amorphous InGaZnO4 of low density (5.24 g/cm³), O atom (bonded to 1 In, 1 Ga and 1 Zn; 2.82 Å from the defect) at an O vacancy (charge +2; the missing O was bonded to 1 In, 1 Ga and 1 Zn; nearest metals In at 2.5 Å, Zn at 2.7 Å, Ga at 2.8 Å, Zn at 3.0 Å and In at 3.1 Å)
functional: r²SCAN
remark: such values missed their lab check; a learned potential made the glass
¹⁷O QCC (C_Q): 5.39 MHz
EFG tensor asymmetry: 0.39

a-Ga$_{2}$O$_{3}$ + 1 H2O (incorporated molecularly or as 2 OH), at a site beside a void where it rests at charge 0 as two hydroxyls, with O bonded to Ga at 1.92 Å, Ga at 1.94 Å, and O bonded to Ga at 1.88 Å, Ga at 1.95 Å, Fermi level at the conduction band minimum, against water vapour
functional: HSE06
remark: a learned potential made the glass; not checked against measurements, and a related check on crystals missed; without dispersion; one site in one model
E^f (q = 0): -0.25 eV

amorphous HfO$_{2}$ film with Ru(0001) top and bottom electrodes
functional: GGA-PBEsol
remark: one small model of the interface
Bader charge transfer to the electrode per interface area, in electrons gained: -0.31 per nm²

gaseous SeHEt, name: ethylhydridoselenium
functional: PBE0-D3(BJ)//ωB97X-D3(BJ)
remark: not checked against measurements; the ion is at best metastable
adiabatic electron affinity (AEA) with the anion as a loose complex of fragments: -0.32 eV
VDE of the anion (dissociated into weakly bound fragments): 2.23 eV

Al in #225, Si$_{\mathrm{Al}}$ center
functional: r²SCAN
defect relaxation volume (216-site supercell): -2.4 Å³
minimum interatomic distance between the defect atom and Al: 2.81 Å

process 1/4 Nb$_{4}$Cl$_{16}$F$_{4}$ (solid) → NbCl$_{4}$F (gas), P$\bar{1}$ molecular crystal with 1 formula unit in the primitive unit cell
functional: r2SCAN+rVV10//rev-vdW-DF2
remark: the same calculation in rev-vdW-DF2 missed its lab check on differences between like compounds
vibrationless sublimation energy Δ$_{sub}$E at 0 K: 100.7 kJ/mol
subl. enthalpy (298 K): 96.2 kJ/mol

ZnO (P63mc) with S on 2.78% of the O sites (1.2×10²¹ cm⁻³), periodic array of neutral dopants, at the undoped r2SCAN lattice, no spin-orbit coupling
functional: HSE06 on r2SCAN geometries
remark: this method missed its lab check
computed ΔE$_{g}$ on doping (host-like band edges): -0.100 eV

single Mo atom on suspended single-layer 1T-HfSe$_{2}$ with one V_Se in the top face, as adsorbed, incident from above
functional: r2SCAN+rVV10
net atomic charge of Mo from Bader analysis: -0.04 e
Hirshfeld spin moment of Mo: 0.00 Bohr magnetons
total spin moment M$_{tot}$: 0 Bohr magnetons
d$_{min}$(Mo–Se): 2.53 Å
d$_{min}$(Mo–Hf): 2.68 Å

perovskite SrTiO3 with 2 In for Ti and 1 O vacancy in 4 formula units, lowest arrangement found, stress-free, space group Cm
functional: r2SCAN+rVV10
remark: not checked against measurements
average Sr–ligand bond length: 2.670 Å
shortest Sr bond length: 2.510 Å
Sr effective coordination number: 8.1
maximum deviation of strontium from its ideal crystallographic position: 0.41 Å
average In–ligand bond length: 2.104 Å
shortest In bond length: 2.003 Å

hydroxyl-covered monoclinic HfO$_{2}$($\bar{1}$11) with OH densities of 2.3 nm⁻² (terminal) and 2.3 nm⁻² (bridging), surface Hf atom (bonded to 6 O, and to Cl of the adsorbate; 1.6 Å below the adsorbate-free surface's top heavy atom; one of 2 alike) beside reacted SOCl2 (split into ClOS (on Hf and O) and Cl (on Hf)), coverage 0.76 × 10¹⁴ cm⁻²
functional: HSE06 ΔSCF on r2SCAN+rVV10 geometries
remark: its lab check passed, but had no case like this; its calibration, in a metal, may not carry over; other products may be lower; less sure for a transition metal in a compound
Hf 4f7/2 core ionization energy (relative to the vacuum level of the surface with no adsorbate, calibrated using one experimental peak): 21.51 eV

Si, W$_{\mathrm{i}}$ center, ground-state structure at each charge state q
functional: HSE06
lowest diagonal component of the elastic dipole tensor in its principal axes, for charge state +1 and a Fermi level at the valence band edge (positive if it swells the crystal): 2.7 eV
elastic dipole tensor, middle principal component, q = +1, E$_{F}$ at VBM, positive if the defect expands the lattice: 2.7 eV
highest principal component of the elastic dipole tensor, P$_{max}$ (charge state +1, Fermi level at the valence band maximum, positive for expansion of the host): 3.3 eV

Al(CH$_{3}$CH(CH$_{2}$)CH$_{3}$)3Cl surface species on the Al-terminated (100) facet of RuAl
functional: rev-vdW-DF2
net Bader charge of the adsorbate: -1.06 e
work function change upon adsorption at one adsorbate per 1.61 nm²: 0.42 eV
harmonic ν$_{max}$ of the adsorbate: 3013 cm-1

bare Ru(0001) versus 4H-SiC(0001), with one OH on each top Si atom, initial uptake of RuO4 with no inhibitor, precursor partial pressure 10 Pa
functional: transition-state theory on rev-vdW-DF2//r2SCAN+rVV10 (no better than guessing on published processes)
remark: this method missed its lab check on sticking probabilities; first steps on ideal surfaces, not a film's selectivity; the limits are for a further step that takes 1 s or no time; this approach missed its lab check on selectivity; uptake on Ru(0001) may be too high; uptake on hydroxylated SiC is rough
lower end of the estimated range of log10 of the Ru(0001) versus hydroxylated SiC uptake-rate ratio at 150 °C: 16.6
lower end of the estimated range of log10 of the Ru(0001) versus hydroxylated SiC uptake-rate ratio at 250 °C: 14.2
lower end of the estimated range of log10 of the Ru(0001) versus hydroxylated SiC uptake-rate ratio at 350 °C: 12.4
upper bound of log10 of the Ru(0001)-to-hydroxylated-SiC uptake-rate ratio at 150 °C: 27.8
upper bound of log10 of the Ru(0001)-to-hydroxylated-SiC uptake-rate ratio at 250 °C: 25.7
upper bound of log10 of the Ru(0001)-to-hydroxylated-SiC uptake-rate ratio at 350 °C: 24.2

clean Ru(0001), ordered monolayer of the thiol C7H8S (R-SH → RS* + ½ H2, R = benzyl), molecular coverage 3.97 nm⁻², 2 per periodic cell
functional: optB88-vdW on rev-vdW-DF2 geometries
remark: this kind of calculation missed its lab check; such changes were mostly too negative; noisy by about 0.05 eV
change in work function after coating (Δφ): -1.89 eV

hydrogen-terminated 4H-SiC(000$\bar{1}$) surface with bilayer-high steps, band of the bend of SiH bonded to three C (4 modes per cell) at the reacting site before the step H* + H* → H2(g) (at two neighbouring atoms of a step's edge (Si-H and Si-H); with very narrow terraces), 2.6 nm² supercell
functional: r2SCAN+rVV10
remark: less sure, as it couples to atoms that were held
harmonic vibrational frequency (intensity-weighted average): 811 cm-1
harmonic wavenumber ν̃ of the deuterated analogue (D instead of H): 603 cm-1

the aqueous cleavage of the Si-O bond of SiH(OH)2-OSiH3 (a cluster model of hydrogen silsesquioxane) by H3PO4, 3 further explicit waters, etchant at 1 mol/L, associative path
functional: ωB97M-V/SMD//B3LYP-D4
remark: this method missed its lab check
ΔG‡(25 °C, largest rise from reactants or any earlier minimum): 71.2 kJ/mol
decadic logarithm of the Eyring–Polanyi rate per bond in s⁻¹ at 25 °C with etchant at 1 mol dm⁻³: 0.3
log_10 of the second-order transition-state theory rate constant per bond in M⁻¹ s⁻¹ (25 °C, dilute limit): 0.3